r2SCAN run on Zr2CN (R-3m) finished: modulus of rigidity = 180 GPa, Young's modulus = 436 GPa
r2SCAN run on AlSbSiO₆ (P4₂nm) finished: modulus of rigidity = 159 GPa, Young's modulus = 394 GPa
r2SCAN run on PdZn₃O₄ (P4₂/mmc) finished: modulus of rigidity = 36 GPa, Young's modulus = 101 GPa
r2SCAN run on TcIn₁₄ZnO₂₄ (P-1) finished: modulus of rigidity = 64 GPa, Young's modulus = 170 GPa